DFT results

When adsorbed H2 on Rh(211) with preadsorbed H at 15.0 atoms/nm² (A = 1.07 nm²) is calculated with rev-vdW-DF2 (remark: a rough estimate, and no saddle), the energy barrier for the molecule to penetrate the adlayer, relative to the gas phase is 0.12 eV.
When the zirconium–nitrogen complex (ZrSc–NO) in cubic Sc2O3 (charge state -2, C1 symmetry) is calculated with PBEsol at r²SCAN's lattice, the average N–Sc bond length over 3 bonds to the defect N is 2.091 Å.
We ran PBEsol ΔSCF on r²SCAN+rVV10 geometries on a surface As atom (bonded to 2 Ga and In, and to Ga of the adsorbate; 0.4 Å below the adsorbate-free surface's top heavy atom) beside reacted GaMe3 (split into C2H6Ga (on As) and CH3 (on Ga)) on bare In0.5Ga0.5As(110) surface (adsorbed at an areal density of 0.69/nm²) (remark: its lab check passed, but had no case like this; the alloy is an ordered stand-in; other products may be lower) and found that its ΔEB(As 3d5/2) relative to the substrate line is 0.18 eV.
We ran HISS on O-site C near the a-Al2O3/a-In3GaZn2O8 interface (d_int = 5.3 Å (in a-In3GaZn2O8, from interface #1)) (remark: one site in one model; one charge is only metastable; the glass itself may hold the carrier; includes a wider rearrangement of the stack; an unsure charge correction; the same calculation in HSE06 missed its lab check) and found that its E(+6/+4) − EV, with EV of amorphous In3GaZn2O8 is 3.21 eV.
When an ordered alloy with Sb substituting for 1 of 16 Cu atoms in Cu [#225] (Cu15Sb, no net charge, symmetry Im-3m, stretched along [110], other stresses zero) is calculated with r²SCAN, the lateral strain ε_lat parallel to [001] at 8.8% axial extension is -9.0 % and the lateral strain ε_lat parallel to [001] at 10% axial extension is -10.9 %.
When an O atom (bonded to 2 In, 1 Ga and 1 Zn; 2.53 Å from the defect) at an O vacancy holding one H (charge -1; as H on metal; the missing O was bonded to 2 In and 1 Zn; nearest metals In at 1.8 Å, In at 1.9 Å, Zn at 2.2 Å, Ga at 2.8 Å and Ga at 3.0 Å) in InGaZnO4 in the amorphous state is calculated with LAK on r²SCAN geometries (remark: such values missed their lab check; a learned potential made the glass; the structure isn't a minimum in HSE06; it may ionize in a larger cell; metals trap two of the electrons, and in HSE06 such forms are almost never as stable as charge +1), the nuclear quadrupole coupling constant C_Q of ¹⁷O is 2.87 MHz.
When NO adsorbed on aminated monoclinic HfO2 (001) with surface densities of 3.8 bridging NH2 and 3.8 bridging OH per nm² (intact molecule, surface coverage 0.95 nm^-2) is calculated with HSE06-D3//r²SCAN+rVV10 (remark: not checked against measurements; the surface is metastable, as it has a lower form), the ΔE_ads (negative means binding) is -0.30 eV.
When a short-circuited Pd(001)/wurtzite Al0.67Sc0.33N(0001)/Pd(001) capacitor (single-domain film of 8 cation layers, minority cations ordered in zigzag chains, sharp interfaces, fcc Pd electrodes strained to the film lattice) is calculated with spin-polarized r²SCAN+rVV10 on geometries relaxed without spin (remark: the same calculation in HSE06 missed its lab check; the electrode is strained by up to 6.7%; an electrode reconstructed), the electron barrier Φe at the interface with negative bound polarization charge is 2.03 eV, the EC − EF at the interface that the polarisation points towards is 1.47 eV, the hole barrier height for polarization directed away from the interface is 1.10 eV and the Φp (P pointing toward the interface) is 1.67 eV.
When the dissociation step N2H4(ad) → 2 NH2(ad) on Ru(10-15) initially covered with 1.8 × 10¹⁴ acac per cm² (1.69 nm² cell, acac: acetylacetonate) is calculated with rev-vdW-DF2 (remark: this method missed its lab check on clean surfaces' barriers; any barrier to entering the layer is left out), the ETS relative to the gas-phase reactant is -2.13 eV.
When an O atom (neighbours Zn at 1.97 Å (which has 4 O), In at 2.11 Å (5 O), In at 2.18 Å (6 O), In at 2.61 Å (4 O); 2.88 Å from the defect) at an O vacancy with one H 2.0 Å away (charge -1; as H on metal; the missing O was bonded to 1 In and 3 Zn; the metals nearest to the vacant site are In at 1.6 Å, Zn at 1.9 Å, Zn at 2.1 Å, Zn at 2.6 Å and Zn at 3.3 Å) in In-Zn-O in the amorphous phase (In:Zn at. ratio 1:1) is calculated with HSE06 on r²SCAN geometries (remark: such values missed their lab check; a learned potential made the glass; it may ionize in a larger cell; metals trap two of the electrons, and in HSE06 such forms are almost never as stable as charge +1), the nuclear quadrupole coupling constant C_Q of ¹⁷O is -2.51 MHz and the asymmetry parameter η of the electric field gradient tensor is 0.84.
We ran HSE06 on r²SCAN geometries on an O atom (bonded to 4 Zn; 3.10 Å from the defect) at an O vacancy holding two H (charge +2; as one H on metal and a hydroxyl; the missing O was bonded to 4 Zn; nearest metals Zn at 1.9 Å, Zn at 1.9 Å, Zn at 2.3 Å, Zn at 2.9 Å and Zn at 3.1 Å) in amorphous Ga-Zn oxide (Ga:Zn = 1:5) (remark: such values missed their lab check; a learned potential made the glass) and found that its nuclear quadrupole coupling constant C_Q of ¹⁷O is 2.89 MHz.
When the reaction Si-H* + Ti(NMe2)4 → Si-Ti(NMe2)3* + HNMe2 (ligand exchange on a hydrogen-ended surface) on Si0.5Ge0.5(100)-(2×1), with one H on each dimer atom (1.22 nm² cell) is calculated with ωB97M-V//r²SCAN+rVV10 (remark: not checked against measurements; one random arrangement of the alloy), the pre-reaction adsorption energy, negative when bound is -0.76 eV, the E_rxn (separated products vs. separated reactants) is -0.21 eV, the energy of the adsorbed products relative to the separated reactants, before desorption is -0.30 eV and the desorption energy of the gaseous product is 0.09 eV.
We ran rev-vdW-DF2 on an adlayer of Cp on Si/Ti-terminated C54-TiSi2(131) (axes a < b < c) (A = 1.84 nm²) (remark: a forced packing, past saturation) and found that its electron work function at a surface coverage of 5.4 nm⁻² is 4.00 eV and its average Bader charge per adsorbate at a coverage of 5.4 nm⁻² is -0.70 e.
We ran DD-PBE0 on HSE06 geometries on Hf on Al's site next to Ti on Al's site in wurtzite AlN [P63mc] (charge +1, spin 1/2, about Cs symmetry, nucleus: N with 2 Al at 1.88 Å, 1 Hf at 2.01 Å and 1 Ti at 2.08 Å, 2.08 Å from the atom with the most spin) and found that its ¹⁴N isotropic hyperfine coupling constant is -3.27 MHz, its ¹⁴N anisotropic hyperfine constant b (A∥ = a + 2b) is 1.57 MHz, its ¹⁴N nuclear quadrupole coupling constant is -1.13 MHz and its integrated spin magnetization in the atom's Voronoi volume is 0.037 electrons.
We ran rev-vdW-DF2 on an interstitial O atom beneath the PtSi(011) surface with Si termination (axes b < a < c, weakest-bound atom of a 5.1 O atoms/nm² adlayer (4 per cell), rest left on the surface, most stable site within 2.37 Å below the surface) (remark: the layer reconstructs the surface, and other reconstructions may be lower; a whole plane shifted sideways, so it may depend on the slab's size; metastable, as a structure with a displaced host atom lies over 1 eV lower) and found that its maximum displacement d_max of any host atom in response to all O in the supercell is 1.73 Å and its lattice distortion energy of the host per cell, induced by all O atoms together is 4.08 eV.
We ran HSE06-D3(BJ)//r²SCAN+rVV10 on the etch step (*N)2SiF2 + HF(g) → (*N)SiF3 + *NH (HF breaking the Si-N back bond; once the site has reacted with 1 HF; the site also has a dative bond to *NH2) on β-Si3N4(0001) with surface densities of 6.0 NH2/nm² and 6.0 NH/nm² (cell area 1.50 nm²) (remark: not checked against measurements) and found that its binding energy of the reactant on the surface before reaction (negative if bound) is -0.83 eV and its ΔE_rxn (separated reactants → product) is -0.81 eV.
We ran HSE06 ΔSCF on r²SCAN+rVV10 geometries on a surface O atom (bonded to 3 Y, and to Si of the adsorbate; 0.2 Å above the adsorbate-free surface's top heavy atom) beside reacted SiMe3Cl (split into C3H9Si (on O and Y) and Cl (on Y)) on pristine bixbyite-type Y2O3(111) (adsorbed at an areal density of 0.52/nm²) (remark: its lab check passed, but had no case like this; other products may be lower) and found that its O 1s BE (vs. E_vac of the adsorbate-free surface, one-point calibration to experiment) is 535.63 eV and its ΔEB(O 1s) relative to the substrate line is 1.88 eV.
When the fluorine–sulfur complex (F(i)–S(Si)) in diamond cubic Si [#227] (M_tot = 0 μ_B at q = +1, M_tot = 1 μ_B at q = 0) is calculated with HSE06 (remark: it has rearranged away from the named sites; depends on the cell's size), the charge-state transition level (+/0) referenced to the VBM is 1.09 eV and the charge-state transition level (+/0) under the CBM is 0.05 eV.
When wurtzite AlN with Ca on 2.08% of the cation sites and O on 2.08% of the anion sites (stress-free, one quasi-random Al47CaN47O cell, uniform polarization reversal through the layered hexagonal structure) is calculated with HSE06 on r²SCAN+rVV10 geometries (remark: not checked against measurements), the ΔEsw (switching barrier) is 216.5 meV per formula unit.
We ran r²SCAN with HSE06 band edges on substitutional strontium on the beryllium site (SrBe) in wurtzite BeO and found that its q_max (stable charge states) is 1 e and its q_min (lowest stable charge state) is -2 e.
We ran r²SCAN on vacancy-mediated gold diffusion in RuAl [#221] (begun from Au on an Al site and an Al vacancy, lowest pair configuration with Au relocated to an Ru site) (remark: this method missed its lab check; a structure wasn't relaxed in its final electronic state; the lowest pair isn't fully relaxed; a lower, disordered structure isn't counted; an upper bound; the vacancy wasn't relaxed in its final electronic state) and found that its activation energy of diffusion at a fixed vacancy concentration is 2.95 eV.
We ran r²SCAN on Cu3Sn [#59] (Strukturbericht D0_a, b < c < a setting, shearing along [010] on (001), other stresses held at zero) (remark: this method missed its lab check) and found that its theoretical shear strength at the first true-stress peak is 5.54 GPa and its normalized ideal shear strength τ_max/G is 0.096.
When missing oxygen atom in amorphous In-Ga-Sn oxide with In, Ga and Sn in the atomic ratio 4:1:1 is calculated with r²SCAN (remark: a learned potential made the glass; not checked against measurements; the RPA puts such levels lower in energy; leaves out sites that trap nothing; some of its traps are shallow in r2SCAN, and may ionise in a larger cell), the std. dev. of the charge-state transition level ε(+2/0) over sites is 0.48 eV, the spread (1σ) of the +2/0 defect transition level over sites, once any downhill hop has occurred in each charge state is 0.44 eV and the standard deviation among sites of the +2/0 charge transition level, both charge states confined to one site is 0.30 eV.
When ZrO2 [P42/nmc] (tetragonal structure, in tension along [100], other stresses relaxed) is calculated with GGA-PBEsol, the tensile Cauchy stress σ at a strain of 1% is 2.28 GPa.